## clean copper (100) surface, ordered monolayer of the phosphonic acid C12H27O3P (R-PO(OH)2 → RPO3H* + ½ H2, R = dodecyl)
r2SCAN+rVV10 on rev-vdW-DF2 geometries results
remark: this kind of calculation missed its lab check; at one density or more, a proton has passed between the heads, so the equation gives their average form
packing density with the lowest energy per molecule (out of 3.94, 4.51 and 5.26): 4.51 molecules/nm²

## bare monoclinic HfO2(-111), ordered monolayer of the amine C4H11N (R-NH2 → RNH2*, R = butyl)
optB88-vdW on rev-vdW-DF2 geometries results
remark: this kind of calculation missed its lab check
packing density with the lowest energy per molecule (out of 2.29 and 4.58): 2.29 molecules/nm²